Simulation summary

| crystal | space group | system | method | remark | surface formation energy [J m⁻²] | expt. |
|---|---|---|---|---|---|---|
| MoW2N3 (10-10) surface | P-62m, No. 189 | 12.9 Å film | PBE | - | 1.94 | - |
| body-centered cubic molybdenum (110) surface | - | 17.6 Å film | MEAM (force field) | - | 2.84 | Mo (bcc, Im-3m): mean surface energy 2.2 J/m² |
| ZnCdSe2 (11-20) surface | P3m1, No. 156 | 6.2 Å film | r²SCAN | - | 0.33 | - |
| CsCNS (100) surface | Pnma, No. 62 | 4.1 Å film | PBEsol | doubtful: it includes the strain energy of another functional's geometry | 0.10 | - |
| NbTaC2 (110) surface | P4/mmm, No. 123 | 6.6 Å film | PET-MAD-S 1.6 (machine-learned potential) | - | 1.55 | - |
| MoTiN (110) surface | I41md, No. 109 | 7.4 Å film | vdW-DF-C09 | doubtful: it includes the strain energy of another functional's geometry | 3.36 | - |
| AlGa3As3Sb (11-20) surface | P3m1, No. 156 | 10.3 Å film | PET-OMAD-S (machine-learned potential) | - | 0.54 | - |
| W2RuZr3Si3 (010) surface | Amm2, No. 38 | 12.2 Å film | PET-OMat-S (machine-learned potential) | - | 2.49 | - |
| LaAu | Pm-3m | (110) surface, 21.0 Å film | PBE | doubtful: it includes the strain energy of another functional's geometry | 0.62 | - |
| rock-salt indium phosphide (110) surface | - | 5.8 Å film | rev-vdW-DF2 | doubtful: it includes the strain energy of another functional's geometry | 0.89 | InP (F-43m): surface energy 0.86 J/m² (single crystal, (110) face, indentation bend fracture) |
| MgSiN2 | R3m | (11-20) surface, 4.6 Å film | PBEsol | - | 1.43 | - |
| zinc-blende gallium arsenide (110) surface | - | 16.0 Å film | SCAN | doubtful: it includes the strain energy of another functional's geometry | 0.72 | surface energy 0.87 J/m² ((110) face, fracture energy, fracture experiments) |
| L12 In3Sc (111) surface | - | 10.3 Å film | PBEsol | - | 0.72 | - |
| B2AlP2As | P3m1 | (11-20) surface, 7.0 Å film | PBEsol | doubtful: it includes the strain energy of another functional's geometry | 1.03 | - |
| In5P2As2Sb (100) surface | I-4m2, No. 119 | 4.3 Å film | MACE-MPA-0+D3(BJ) (machine-learned potential) | - | 0.59 | - |
| rock-salt tin antimonide (001) surface | - | 15.2 Å film | SevenNet-l3i5 (machine-learned potential) | - | 0.23 | - |
| fluorite-type nickel disilicide (110) surface | - | 7.7 Å film | PBE | - | 1.09 | - |
| ScInO3 (10-10) surface | P63/mmc, No. 194 | 12.0 Å film | LDA | doubtful: it includes the strain energy of another functional's geometry | 1.39 | - |
| YScInN3 | I4mm | (110) surface, 7.1 Å film | PET-MAD-S 1.6+D3(BJ) (machine-learned potential) | - | 1.32 | - |
| α-quartz silica (10-10) surface | P3121, No. 152 | 7.2 Å film | PBE | - | 2.39 | surface energy 1 J/m² (quartz, single crystal, (10-10) face) |
| AlCuTi2 (110) surface | Pmmm, No. 47 | 6.9 Å film | SevenNet-l3i5 (machine-learned potential) | - | 1.42 | - |
| Hf4AgIn | C2/m | (100) surface, 11.6 Å film | PBE | - | 2.62 | - |
| ferrite (iron) | - | (111) surface, 4.1 Å film | PBEsol | doubtful: it includes the strain energy of another functional's geometry | 3.29 | Fe (δ, Im-3m): mean surface energy 2.08 J/m² (at the melting point) |
| CuP2 | P21/c | (110) surface, 3.5 Å film | r2SCAN+D3(BJ) | doubtful: it includes the strain energy of another functional's geometry | 1.07 | - |